Computed values

* amorphous form of InGaZnO4, O atom (bonded to 1 In, 1 Ga and 1 Zn; 3.39 Å from the defect) at interstitial H (charge -1; as a hydroxyl; nearest metals Ga at 2.2 Å, Ga at 2.5 Å, Ga at 2.7 Å, Zn at 2.8 Å and In at 3.0 Å): r²SCAN (remark: not checked against measurements; a learned potential made the glass; metals trap two of the electrons, and in HSE06 such forms are almost never as stable as charge +1; includes a lasting rearrangement of the glass; without the cell's charged background, about 0.2 eV higher per unit of positive charge; with the core hole its sign may differ) initial-state O 1s binding-energy shift (relative to its element's mean in the defect-free film) -0.90 eV, initial-state O 1s binding-energy shift (relative to the same atom without the defect) -0.33 eV